When the (100) surface of rammelsbergite (NiAs2) (space group Pnnm) (4.7 Å film) is calculated with PBE, the density of states within about 0.2 eV of the Fermi level is 0.710 states/eV per atom.
We ran PW91 on the (100) facet of WTa (space group Cmmm, No. 65) (slab thickness = 9.6 Å) and found that its density of states within about 0.2 eV of the Fermi level is 1.231 states/eV per atom.
We ran PBE+D3(BJ) on PtSeTe (space group P3m1) and found that its density of states within about 0.2 eV of the Fermi level is 0.371 states/eV per atom.
When the (100) surface of ZrCuSiP (space group P4/nmm) (3.6 Å film) is calculated with PBEsol, the density of states within about 0.2 eV of the Fermi level is 0.421 states/eV per atom.
We ran PBEsol on the (001) facet of tantalum diantimonide (space group C2/m, No. 12) (slab thickness = 21.4 Å) and found that its density of states within about 0.2 eV of the Fermi level is 0.315 states/eV per atom.
We ran LDA on the (110) surface of rock-salt InN (space group Fm-3m) (11.7 Å film) and found that its density of states within about 0.2 eV of the Fermi level is 0.198 states/eV per atom.
When the (010) facet of NiPdSi2 (space group P2_1/m, No. 11) (slab thickness = 10.2 Å) is calculated with PBEsol, the density of states within about 0.2 eV of the Fermi level is 0.376 states/eV per atom.
When the (10-10) facet of hcp aluminum (slab thickness = 7.4 Å) is calculated with revPBE+D3(BJ) (remark: doubtful), the density of states within about 0.2 eV of the Fermi level is 0.454 states/eV per atom.
We ran r2SCAN on the (10-10) facet of hexagonal palladium silicide (slab thickness = 16.7 Å) and found that its density of states within about 0.2 eV of the Fermi level is 0.203 states/eV per atom.
We ran PBE on rock-salt indium arsenide (space group Fm-3m, No. 225) and found that its density of states within about 0.2 eV of the Fermi level is 0.598 states/eV per atom and its mean Fermi velocity is 8.066 10⁵ m/s.
We ran PBE+D3(BJ) on a sheet of HfTe2 (space group P-3m1) (1 layer) and found that its density of states within about 0.2 eV of the Fermi level is 0.290 states/eV per atom.
We ran PBEsol on the (110) surface of TiGeSi (space group Fdd2) (6.4 Å film) and found that its density of states within about 0.2 eV of the Fermi level is 0.664 states/eV per atom.
When a film, in (110) orientation, of InAgYNa (thickness of about 8 Å, with substitution of the outermost In by Cd) is calculated with LDA, the density of states within about 0.2 eV of the Fermi level is 0.804 states/eV per atom.
When CsCl-type ruthenium monosilicide (space group Pm-3m, No. 221) is calculated with PBEsol (remark: doubtful), the density of states within about 0.2 eV of the Fermi level is 0.129 states/eV per atom.
We ran PBE on molybdenum (space group Im-3m, No. 229) and found that its density of states within about 0.2 eV of the Fermi level is 0.624 states/eV per atom and its mean Fermi velocity is 7.852 10⁵ m/s.
When a film, in (110) orientation, of FeNi (thickness of about 10 Å, with substitution of the outermost Fe by Mn) is calculated with PBEsol, the density of states within about 0.2 eV of the Fermi level is 0.822 states/eV per atom and the largest spin moment on one atom is 3.708 μB.
We ran AM05 on NbZr2C2N (space group P-3m1, No. 164) and found that its density of states within about 0.2 eV of the Fermi level is 0.261 states/eV per atom.
We ran optB86b-vdW on the (010) facet of WTaSi4 (space group Cmmm, No. 65) (slab thickness = 12.0 Å) and found that its density of states within about 0.2 eV of the Fermi level is 0.427 states/eV per atom.
When the (110) facet of Al2PdAg (space group Fm-3m, No. 225) (slab thickness = 8.9 Å) is calculated with r2SCAN, the density of states within about 0.2 eV of the Fermi level is 0.280 states/eV per atom.
When PdPtGe2 (space group Pmn2_1, No. 31) is calculated with PBEsol, the density of states within about 0.2 eV of the Fermi level is 0.256 states/eV per atom.
When the (100) facet of tetragonal zirconium trialuminide (slab thickness = 10.0 Å) is calculated with r2SCAN+D3(BJ), the density of states within about 0.2 eV of the Fermi level is 0.384 states/eV per atom.
We ran r2SCAN+rVV10 on TaTiO4 (space group Cmmm, No. 65) and found that its density of states within about 0.2 eV of the Fermi level is 0.443 states/eV per atom, its spin polarisation near the Fermi level is 72.84 % and its largest spin moment on one atom is 0.526 μB.
We ran rev-vdW-DF2 on the (100) facet of WTi (space group Cmmm, No. 65) (slab thickness = 11.0 Å) and found that its density of states within about 0.2 eV of the Fermi level is 1.285 states/eV per atom.
When the (001) surface of Cu2MnSn (space group Cmcm) (8.6 Å film) is calculated with r2SCAN, the density of states within about 0.2 eV of the Fermi level is 0.360 states/eV per atom and the largest spin moment on one atom is 4.083 μB.
When ordered W0.2Mo0.8 (space group I4/m, No. 87) is calculated with LDA, the density of states within about 0.2 eV of the Fermi level is 0.570 states/eV per atom.
When a film, in (11-20) orientation, of AgAu (roughly 9 Å in thickness, a {110} face of the cubic parent, outermost silver substituted with lithium) is calculated with PBE, the density of states within about 0.2 eV of the Fermi level is 0.323 states/eV per atom.
When a film, in (100) orientation, of tantalum trialuminide (thickness of about 8 Å, with substitution of the outermost Al by In) is calculated with PW91, the density of states within about 0.2 eV of the Fermi level is 0.650 states/eV per atom.
When Zn3Mn (space group P6_3/mmc, No. 194) is calculated with AM05, the density of states within about 0.2 eV of the Fermi level is 0.440 states/eV per atom, the spin polarisation near the Fermi level is -23.08 % and the largest spin moment on one atom is 3.211 μB. As measured, Zn3Mn (α) has an ordered moment of 2.5 μB (for Mn, neutron diffraction).
We ran r2SCAN on a film, in (001) orientation, of FeCo (approximately 8 Å thick, {110} in cubic notation) and found that its density of states within about 0.2 eV of the Fermi level is 0.558 states/eV per atom, its spin polarisation near the Fermi level is -59.13 % and its largest spin moment on one atom is 3.068 μB.
When NbTiO4 (space group I-4m2, No. 119) is calculated with PBEsol, the density of states within about 0.2 eV of the Fermi level is 0.606 states/eV per atom, the spin polarisation near the Fermi level is 68.05 % and the largest spin moment on one atom is 0.442 μB.
When the (11-20) surface of TiRh (space group P-6m2) (5.7 Å film) is calculated with PBE, the density of states within about 0.2 eV of the Fermi level is 1.055 states/eV per atom.
We ran PBE on the (100) facet of WTaN2 (space group Imm2, No. 44) (slab thickness = 4.4 Å) and found that its density of states within about 0.2 eV of the Fermi level is 0.910 states/eV per atom.